Calculated properties

Compound; Symmetry; Case; Method; E_surf [J/m^2]
trigonal C₂K₂Pt(112̄0) slab; P3̄m1, trigonal; d_slab = 10.2 Å; DFT-r2SCAN; 0.4
Pd2GeSi; Pmn21; (100) surface, 5.2 Å film; DFT-PBEsol; 1.4